First-principles data

- bare ruthenium(0001), reaction Ru(EtCp)(dmpd) → C14H19Ru* + H* (by C-H scission; Ru(EtCp)(dmpd) = (2,4-dimethylpentadienyl)(ethylcyclopentadienyl)ruthenium) at a full inhibitor layer of butylphosphonic acid (bound by BuPO3H2 → PC4H10O3* + ½ H2; 5.7 per nm²), less one molecule per cell,, A = 1.57 nm² per cell: r²SCAN+rVV10 (remark: not checked against measurements; a product has no bond to the surface, and might desorb; the reference layer relaxed to a lower form) reaction energy with the products still adsorbed, referenced to the separated reactants 0.57 eV
- reaction MoBr* + H* → Mo* + HBr* on Mo(111): RPBE//rev-vdW-DF2 (remark: this method puts whole depositions too far uphill) reaction energy with each species adsorbed separately 2.49 eV